{"compound": "Zn₄SiGeO₈", "space_group": "F4̄3m, No. 216", "method": "DFT-HSE06", "remark": "doubtful: it includes the strain energy of another functional's geometry", "ΔE_mix vs. Fd3̄m Zn₂GeO₄ and Fd3̄m Zn₂SiO₄ [meV/atom]": 3.405}